crystal & symmetry & system & functional & remark & result \\
\hline
HfB2 & P6/mmm & Mn on B's site & PBEsol on r²SCAN geometries & not checked against measurements; may not be converged with the cell's size & solution energy of Mn relative to bulk Mn and bulk B 5.14 eV \\
amorphous Ga-Zn-O with Ga:Zn = 1:1 & - & O atom (bonded to 2 Ga and 1 Zn; 2.90 Å from the defect) at interstitial H (charge -1; as H on metal; nearest metals Zn at 1.6 Å, Zn at 1.8 Å, Ga at 2.8 Å, Zn at 2.9 Å and Zn at 2.9 Å) & r2SCAN & not checked against measurements; a learned potential made the glass; usually not the lowest form at this charge; without the cell's charged background, about 0.2 eV higher per unit of positive charge; with the core hole its sign may differ & O 1s binding energy shift without final-state effects, relative to the O average in the defect-free film -0.02 eV; initial-state ΔBE(O 1s) vs. the same atom without the defect -0.14 eV \\
Cu(111) (clean surface) & - & O atom (bonded to H and P; one of 2 alike) of intact adsorbed BuPO3H2, surface concentration Γ = 0.67 nm⁻² & r²SCAN on r²SCAN+rVV10 geometries & - & Bader charge on O in the ground state -1.46 e; Bader charge on O in the core-hole state, including the charge of the hole -0.95 e; change in adsorbate Bader electron population from the ground state to the core-hole state (overestimates electron transfer) 0.47; peak-to-peak variation of the initial-state oxygen 1s shift among like atoms 0.30 eV \\
4H-SiC(000-1), with one H on each top C atom & - & etch step (*Si)CH3 → *SiH + CH2(g) (CH2 leaving; once the site has reacted with 2 H2), 0.98 nm² cell & rev-vdW-DF2//r²SCAN+rVV10 & r2SCAN+rVV10 missed its lab check on desorption; may include the relief of strain in an etched pit; on the hexagonally stacked one of this polytype's two terraces & ΔE for the reaction giving separated products 4.61 eV \\
Ga$_3$AlP$_4$ & P$\bar{4}$3m & substitutional fluorine on the phosphorus site, ordered alloy & r2SCAN & - & Bader charge on F for defect charge state q = +2 -0.91 e; Bader charge on F for defect charge state q = 0 -0.93 e; Bader charge on F for defect charge state q = -2 -0.94 e \\
Si-Si bond cleavage in Si(SiH$_3$)F$_2$-SiH$_3$ (a cluster model of silicon) by HF$_2$⁻ in aqueous solution & - & associative pathway, 2 additional explicit waters, etchant concentration 1 mol/L & DLPNO-CCSD(T)/CBS//B3LYP-D4 plus ωB97M-V/SMD solvation & this method missed its lab check; in ωB97M-V/SMD it lies below a neighboring minimum, so is no barrier from that side & activation free energy from the separated reactants to the first transition state (Si–F bond formation) at 25 °C 25.3 kJ/mol; free energy of TS3 with respect to the isolated reactants at 25 °C for Si–O bond formation with 3 hydrogen transfers 61.4 kJ/mol \\
AlMe2(OiPr) adsorbed on fluorinated rutile TiO2(110), with 5.2 terminal F and 5.2 bridging F per nm² & - & non-dissociative adsorption, θ = 0.87 nm⁻² & r²SCAN+rVV10 & the surface is metastable, as it has a lower form; at best metastable, as a reacted form is lower in r2SCAN+rVV10; a bond of the surface opens & slab deformation energy 3.25 eV; E(adsorbate in adsorbed geometry) − E(relaxed free adsorbate) 1.41 eV; adsorbate-surface interaction energy relative to the deformed fragments -6.34 eV; change in nonlocal dispersion energy on adsorption -0.50 eV \\
van der Waals heterostructure of monolayer HfSe$_2$ on polar monolayer In$_2$Te$_3$ (α-In$_2$Se$_3$ structure) & - & 2×2 overlayer on a (√3×√3)R30° polar substrate strained to fit, tetrahedral side up, substrate P↑ (toward HfSe$_2$) & rev-vdW-DF2 & not checked against measurements; rough, as the gap is nearly or fully closed & energy of the valence band top measured from the vacuum level above -5.191 eV; CBM energy referenced to the top-surface vacuum level -5.193 eV \\
α-Al2O3 & R-3c & Ca on Al's site next to Ge on Al's site, in its lowest form at each charge & r2SCAN & the supercell may bias an open shell's anisotropy; not checked against measurements & lowest eigenvalue of the elastic dipole tensor in charge state +1, with the Fermi level at the VBM (positive for lattice expansion) 19.1 eV; intermediate principal value of the elastic dipole tensor (positive = expansive) for charge state +1, Fermi level at the VBM 22.0 eV; largest eigenvalue of the defect force-dipole tensor at charge +1, with the Fermi level at the valence band edge (positive when the defect expands the lattice) 24.2 eV \\
near-interface Si vacancy in Si$_2$N$_2$O/Si(001) & - & 2.3 Å into Si from interface 1, 4-fold Si-coordinated site & HSE06 & one site in one model & net spin magnetic moment in charge state +1 1 μB; minimum Si–Si distance across the vacancy (q = +1) 2.47 Å; Hirshfeld spin population of the most spin-polarized atom, Si, charge state +1 0.52 μB \\
wurtzite GaN co-doped with Ca (8.33% of cation sites) and Ti (8.33% of cation sites) & - & (0001) epitaxial film, biaxial strain of +2%, alloy modelled by one Ga$_{40}$Ca$_4$Ti$_4$N$_{48}$ SQS, spatially uniform P reversal passing through hexagonal BN-like layers & r²SCAN+rVV10 & - & anion switching displacement relative to the cations (mean) 1.169 Å; path-averaged Z* per anion -3.10 e \\
amorphous In-Zn oxide (In:Zn = 5:1) & - & O atom (bonded to 4 In at 2.08 to 2.32 Å), defect-free, quenched sample 5 & LAK on r²SCAN geometries & such values missed their lab check; a learned potential made the glass & ¹⁷O quadrupole coupling C_Q (eQV_zz/h) 2.48 MHz \\
Si0.5Ge0.5(100)-(2×1), with one Cl on each dimer atom & - & etch step (*Si)GeCl3 + *Si-Cl → *Si-*Si + GeCl4(g), where the two that stay were already bonded before the step (GeCl4 leaving, with a neighbour's Cl; once the site has reacted with 2 HCl), at the Ge that starts bonded to Cl at 2.15, Cl at 2.16, Cl at 2.16 and Si at 2.45 Å, whose 2.45 Å bond breaks, 1.22 nm² cell & r²SCAN+rVV10 & includes the strain of a crowded layer; its k-points omit Γ, so the gap may be too wide; one random arrangement of the alloy & E$_{HOMO}$ (slab, before reaction, vs. vacuum) -6.36 eV; E$_{LUMO}$ − E$_{vac}$ of the slab before reaction -4.73 eV \\
amorphous In-Zn-O with In:Zn = 1:1 & - & O atom (of a hydroxyl; neighbours Zn at 2.03 Å (which has 5 O), In at 2.27 Å (6 O), In at 2.36 Å (5 O); H at 0.984 Å; 0.98 Å from the defect) at interstitial H (charge +1; as a hydroxyl; nearest metals Zn at 2.5 Å, Zn at 2.6 Å, Zn at 2.6 Å, In at 2.6 Å and In at 2.8 Å), 1 eV broadening, energies calibrated against the measured ZnO peak & LAK with a full core hole on r²SCAN geometries & not checked against measurements; a learned potential made the glass & maximum cross-section σ$_{max}$ of the 1st of 4 O K-edge absorption peaks 0.89 Mb; O K-edge absorption cross section at the 2nd of 4 peaks 0.97 Mb; O K-edge XAS peak height (absolute cross section, 3rd of 4 peaks) 1.06 Mb; peak absorption cross section σ$_{peak}$ at the oxygen K edge (4th peak out of 4) 0.41 Mb \\
Si & Fd$\bar{3}$m & interstitial silicon atom at a 90° Shockley partial dislocation, Burgers vector 1/6⟨112⟩, line along ⟨110⟩, glide plane (111), core structure: glide set, with the single-period reconstruction, one defect per 15.4 Å of line & r2SCAN & this method missed its lab check; may include the metastable core's own relaxation & defect–dislocation binding energy at midgap E$_F$, q = 0 at the core and q = +2 in the bulk, positive for attraction 2.03 eV; dislocation binding energy of the defect with charge 0, positive if attractive 2.15 eV; dislocation binding energy of the defect with charge -1, positive if attractive 2.40 eV \\
Au(111) (clean surface) & - & Cl atom (in ClMoO2; bonded to Mo) of the adsorbed product of the step MoO2Cl2 → MoO2Cl* + Cl*, surface concentration Γ = 0.86 nm⁻² & PBEsol ΔSCF on r²SCAN+rVV10 geometries & its lab check passed, but had no case like this; the real surface's full reconstruction is left out; the product may have lower forms & Cl 2p3/2 binding energy (referenced to the Fermi level, calibrated to one measured line) 198.30 eV \\
R3m phase of InGaZnO$_4$ with tin impurities occupying 6.25% of the zinc lattice sites (7.7×10²⁰ per cm³) & - & Ga and Zn ordered into separate layers, periodic impurities in the neutral charge state, lattice vectors from r2SCAN before doping, SOC off & r2SCAN & not checked against measurements & carrier group velocity at the Fermi surface divided by that of the pristine host band, corrected for the array's zone folding 0.98; unfolded-band spectral weight at k$_F$ 78 %; Sn-derived fraction of the band at the Fermi level E$_F$ 4.6 %; band weight on replaced host atom (undoped, at FS) 0.5 % \\
perovskite CaTiO$_3$ supercell of 8 formula units with 1 Ti replaced by In and 1 H added interstitially & - & stress-free P1 cell, most stable ordering found, pseudocubic frame with a ≤ b ≤ c, single-domain state at 0 K, strain held fixed & r²SCAN+rVV10 with PBEsol's Born charges and ε∞ & this method missed its lab check; the cell is polar, so this may be a frozen ferroelectric's response; r2SCAN+rVV10 overestimates undoped CaTiO3's permittivity & effective dielectric constant along the b axis over a ±1 MV/cm field range 116; electric-field-induced polarisation at 1 MV/cm along the stiffer of +b and −b 8.27 μC/cm²; volumetric capacitive energy density at 1 MV cm⁻¹ along b, for the field sign giving the smaller induced polarization 3.31 J/cm³; induced dipole moment per unit volume at 1 MV/cm along the dielectrically softer sense of b 12.14 μC/cm²; dielectric energy density at 1 MV/cm applied in the more easily polarised sense of the b axis 4.22 J/cm³ \\
non-crystalline In–Ga–Zn oxide with [In]:[Ga]:[Zn] = 2:1:2 & - & O atom (bonded to 2 In, 1 Ga and 1 Zn; 3.21 Å from the defect) at an O vacancy with one H 2.3 Å away (charge -1; as H on metal; the missing O was bonded to 2 In and 1 Zn; the metals nearest to the vacant site are In at 1.6 Å, In at 1.8 Å, Zn at 2.3 Å, Zn at 2.8 Å and Zn at 3.3 Å) & r2SCAN & not checked against measurements; a learned potential made the glass; metals trap two of the electrons, and in HSE06 such forms are almost never as stable as charge +1; without the cell's charged background, about 0.2 eV higher per unit of positive charge; with the core hole its sign may differ & O 1s binding energy shift without final-state effects, relative to the O average in the defect-free film 0.39 eV; initial-state ΔBE(O 1s) vs. the same atom without the defect -0.10 eV \\
gas-phase InH$_2$F···AlH$_3$ adduct formed prior to ligand exchange to InH$_3$ and AlH$_2$F & - & spin multiplicity 1 & PBE0-D3(BJ)//ωB97X-D3(BJ) & not checked against measurements & enthalpy change from the free reactants at 298 K -98.7 kJ/mol \\
wurtzite ZnO(0001) sandwiched between short-circuited Hf(0001) electrodes & - & 8 cation planes thick, hcp Hf strained to fit the film, single domain & PBEsol with a finer k-mesh on r²SCAN+rVV10 geometries & the same calculation in r2SCAN+rVV10 missed its lab check; an interface reacted; sensitive to the k-mesh; a band edge is near the Fermi level in r2SCAN+rVV10, so carriers may spill into the film; includes any change in the interface's bonding & electron barrier change ΔΦ$_n$ upon polarization switching (away from the electrode minus toward it) -0.28 eV \\
bromellite (BeO) & - & hydrogen in an interstitial position, N↑ − N↓ equivalent to 0 μB at q = +1 and 1 μB at q = 0, higher-lying local minimum at q = +1 & HSE06 + one-dimensional multiphonon theory & one charge is never the lowest (negative U); one vibration describes it poorly; from an extrapolated curve; near or past the s-wave limit, so it only shows fast capture; such values missed their lab check badly, and real capture can be far faster & σ$_n$ (direct multiphonon, 300 K, q = +1) 3.6e-13 cm²; σ$_n$ (direct multiphonon, 150 K, q = +1) 7.2e-13 cm²; σ$_n$ (direct multiphonon, 450 K, q = +1) 2.4e-13 cm²; direct multiphonon rate coefficient for electron capture at room temperature into the defect with initial charge q = +1 5.6e-06 cm³/s; activation energy of the electron capture cross-section near 300 K, charge state +1 -0.03 eV \\
a-Si$_2$N$_2$O carrying 1.7 NH$_2$, 3.4 OH and 3.4 NH groups per square nanometre & - & surface N atom (bonded to 2 H and Si, and to Hf of the adsorbate; donating an H bond to O; 0.5 Å below the adsorbate-free surface's top heavy atom; one of 2 alike) beside intact adsorbed HfF4, surface concentration Γ = 0.85 nm⁻² & r²SCAN+rVV10 & one small patch, and a learned potential made the glass; the surface is metastable, as it has a lower form & r(N-H) 1.02 Å; r(N-Si) 1.74 Å; nitrogen–hafnium bond distance to the adsorbate 2.41 Å; H-to-acceptor separation in the H bond donated to oxygen 2.28 Å \\
H_i defect in amorphous Ga-Zn oxide, cation ratio Ga:Zn = 1:5 & - & average of all samples & HISS + transition-state theory with r²SCAN prefactors & a learned potential made the glass; the activation energy is too high, to judge by measurements & log₁₀(D / cm² s⁻¹) in charge state +1 at 100 °C -19.7; log₁₀(D / cm² s⁻¹) in charge state +1 at 200 °C -15.8 \\